GGA-PBEsol gives rhombohedral C2 Nb1 Zr1 (space group R-3m) a density of 7.326 g/cm³, a mean distance to the nearest neighbour of 2.259 Å, a lattice constant a of 3.214 Å, a lattice constant c of 15.82 Å and a mean distance from the Zr site to its 6 nearest neighbours of 2.313 Å.
revPBE gives trigonal As1 Ga6 P5 (space group P3m1) (biaxially strained by +1% in the (0001) plane) an energy relative to the unstrained cell of 2.154 meV/atom and a mean in-plane stress, positive in tension of 1.539 GPa.
SevenNet-l3i5+D3(BJ) (machine-learned potential) predicts that Cs2PbCl3I3 (space group R3m) has a bulk modulus of 13 GPa.
SevenNet-0 (machine-learned potential) predicts that tetragonal Nb1 O4 Zr1 (space group P-4m2) has a shear modulus (Hill average) of 45.73 GPa, a Young's modulus (Hill average) of 123.5 GPa, an elastic constant C11 of 261.2 GPa, an elastic constant C12 of 184.1 GPa, an elastic constant C13 of 60.00 GPa and an elastic constant C33 of 182.5 GPa.
PBE+U+D3(BJ) predicts that orthorhombic S8 Ti1 Zr3 (space group Pmm2) (remark: doubtful: it relaxed to a cell whose proportions differ from the given one's by over 8%) has a calculated smallest direct gap of 1.298 eV.
GGA-PBEsol gives trigonal Cd2 S1 Se1 Te2 Zn2 (space group P3m1) a hole mass (harmonic mean over directions) of 0.204 m_e.
GGA-PBE gives rhombohedral Al1 O6 Ti3 (space group R3) (keeping the Ti3GaO6 lattice) a density of states within about 0.2 eV of the Fermi level of 0.571 states/eV per atom, a spin polarisation near the Fermi level of 23.52 % and a largest spin moment on one atom of 0.580 μB.
MACE-MPA-0 (machine-learned potential) predicts that Ta3Co3Ge2Si (space group P-6) has a shear modulus (Hill average) of 78.14 GPa, a Young's modulus (Hill average) of 209.1 GPa, an elastic constant C11 of 291.5 GPa, an elastic constant C12 of 161.1 GPa, an elastic constant C13 of 189.6 GPa and an elastic constant C33 of 276.9 GPa.